DFT results

## Ge5NiRu4 (C2/m)
SevenNet-l3i5 (machine-learned potential) results
lowest ω_opt(Γ) (< 0 if imaginary): 60.90 cm-1

## C23H11F5O2S2 (P-1)
rVV10 results
lowest ω_opt(Γ) (< 0 if imaginary): 35.04 cm-1

## Sc5Co4Pb (P4/mmm)
DFT (PBEsol) results
lowest ω_opt(Γ) (< 0 if imaginary): 39.08 cm-1

## AgAuCu3Dy (R3m)
MACE-MPA-0 (machine-learned potential) results
lowest ω_opt(Γ) (< 0 if imaginary): 65.41 cm-1

## C10H8ClNO2S (P-1)
SevenNet-0+D3(BJ) (machine-learned potential) results
lowest ω_opt(Γ) (< 0 if imaginary): 17.66 cm-1

## Co3CuNi3 (Cm)
EAM (force field) results
lowest ω_opt(Γ) (< 0 if imaginary): 121.6 cm-1

## C8H9NSe (P-1), pressurized to 1.5 GPa
r²SCAN+D3(BJ) results
lowest ω_opt(Γ) (< 0 if imaginary): 60.50 cm-1

## Co2Sc4Sn5 (C2/m)
DFT (PBEsol) results
lowest ω_opt(Γ) (< 0 if imaginary): 47.71 cm-1

## Ag2AlCuSe4 (I-4)
PET-MAD-S 1.6 (machine-learned potential) results
lowest ω_opt(Γ) (< 0 if imaginary): 38.61 cm-1

## Ir3NiPt2 (C2/m)
HSE06 hybrid DFT results
lowest ω_opt(Γ) (< 0 if imaginary): 94.60 cm-1

## Heusler MnPd2Sb
PET-OMat-S (machine-learned potential) results
lowest ω_opt(Γ) (< 0 if imaginary): 88.33 cm-1

## Co6FeNiPt2 (Amm2)
EAM (force field) results
lowest ω_opt(Γ) (< 0 if imaginary): 40.56 cm-1